Computed values

ScAl3N4 [Amm2], -2.4% uniaxial strain along [010], other dimensions held; DD-r²SCANH; theoretical Eg: 4.66 eV
ordered In2Se2.5S0.5 [#8], +2.4% axial strain in the [010] direction; HSE06+D3(BJ); theoretical Eg: 0.93 eV
AuBiOTe [#67]; SCAN (remark: doubtful: the gap is so narrow that the bands may be crossed or inverted); theoretical Eg: 0.05 eV
ordered ZrTa0.5Nb0.5Ge [#71], (001) biaxial strain, ε = +3%; optB88-vdW; theoretical Eg: 0.00 eV
AgCuF6 [#148]; DFT-HSE06 (remark: doubtful: two programs disagree under PBEsol); theoretical Eg: 2.49 eV
Ba2Cu2STeSe [#8]; LC-ωPBE; theoretical Eg: 6.28 eV
ordered Ge0.25Si0.75 [#63], (001) biaxial strain, ε = -1.5%; r²SCAN0; theoretical Eg: 1.64 eV
HgMg3Te4 [Amm2], -1% uniaxial strain along [001]; CAM-B3LYP; theoretical Eg: 4.21 eV
Al4HfTiO10 [Amm2]; DFT-r2SCAN; theoretical Eg: 3.61 eV
Ir4Ga3Zn [P4/mmm]; DFT-PBEsol; theoretical Eg: 0.00 eV
Sn5Ge4Pb3 [#156]; DFT-HSE06; theoretical Eg: 0.00 eV
GaAl2As3 [#156], (10-10) biaxial strain, ε = -2%; DFT-HSE06; theoretical Eg: 1.87 eV